{"compound": "Pt₃Ti", "space_group": "I4/mmm", "method": "r²SCAN", "magnetization M [Bohr magnetons per atom]": 0.00}
{"compound": "Si: the Si(001) surface with 3 O added, structure a8d66b", "method": "Our DFT code (PBEsol)", "energy relative to the starting structure [eV]": -4.49}
{"compound": "AlTlO₂", "space_group": "Ima2", "method": "r²SCAN", "density [g/cc]": 7.31, "decomposition energy ΔEd (compound minus competing phases) [meV atom⁻¹]": -9, "crystal binding energy relative to isolated atoms [eV per atom]": 5.17}
{"compound": "Be₄LaKN₄", "space_group": "I4/mcm", "system": "Va_N⁰", "method": "r²SCAN", "total magnetic moment difference (cell with one vacancy minus perfect cell) [μ_B]": 0.00}
{"compound": "InP with 1×10¹³ cm⁻³ Cd at +0.6% strain", "method": "effective-mass theory with HSE06 parameters and dopant level", "binding energy Eb [meV]": 39.5, "square root of the mean-square radius [nm]": 2.55}
{"compound": "gallium-doped SnO with a dopant concentration of 10^19.8 cm⁻³, grown at 400 °C with anion share 1 and a hydrogen partial pressure of 10^−3 bar", "method": "VASP (PBEsol with hybrid band edges)", "remark": "hydrogen from H2 or its compound with the anion, whichever gives it the lower chemical potential", "log10 p (cm^-3)": 18.50, "acceptor level above the valence band maximum [eV]": 0.119, "log₁₀(compensating charge density/cm⁻³)": 12.85, "solute supersaturation Δμ [eV]": 0.855}
{"compound": "CuRb₄Cl₅", "space_group": "C2/m", "method": "r2SCAN+rVV10", "magnetization M [Bohr magnetons per atom]": 0.00}
{"compound": "LiSi₅BO₁₂", "space_group": "Cc", "method": "r²SCAN", "calculated band gap [eV]": 5.57}
{"compound": "Si:As (20 nm, 1×10²¹ cm⁻³) on Si:In (1×10¹⁸ cm⁻³) annealed 0.062 s at 1150 °C with interstitial ratio CI/CI* = 3", "method": "r2SCAN solubility by mass action in a pair-diffusion simulation", "active dopant concentration at zero depth [10¹⁹ cm⁻³]": 16.6}
{"compound": "OV⁰ in 3C-SiC at (+0.5, +0.5, −2)% strain", "method": "ΔSCF r2SCAN with transition dipole from the orbitals", "radiative decay time [ns]": 32.6}
{"compound": "Nb₂CS₂", "space_group": "R3̄m", "method": "r2SCAN+rVV10", "density [g/cc]": 5.44, "crystal binding energy relative to isolated atoms [eV per atom]": 6.53, "total density of states (TDOS) at EF [per eV per atom]": 0.31}
{"compound": "gamma-gallium monoselenide", "space_group": "R3m", "method": "r2SCAN+D4", "density [g/cc]": 5.01, "decomposition energy ΔEd (compound minus competing phases) [meV atom⁻¹]": -92, "experiment": "GaSe (hexagonal, layered): density 5.03 g/cm³"}
{"compound": "U₂Tl₂O₇", "space_group": "Imma", "system": "N_O", "method": "r2SCAN, against HSE06's band edges", "position of the defect's donor level below E_CBM [eV]": 2.02, "dopant acceptor level above the VBM [eV]": 1.37, "depth of the deepest CTL from the closest band edge [eV]": 1.37}
{"compound": "RhPtF₅", "space_group": "Imma", "method": "r²SCAN", "ΔHf [eV per atom]": -1.49}
{"compound": "HfO2: monoclinic HfO2 with 2 Ta added, and 2 Hf and 1 O removed, in charge state +2, structure b38d76", "method": "Our DFT code (PBEsol)", "energy relative to the starting structure [eV]": 0.27}
{"compound": "Be₃BN₃", "space_group": "P6₃", "method": "r2SCAN+rVV10", "density [g/cc]": 2.69, "decomposition energy ΔEd (compound minus competing phases) [meV atom⁻¹]": 205, "crystal binding energy relative to isolated atoms [eV per atom]": 5.72}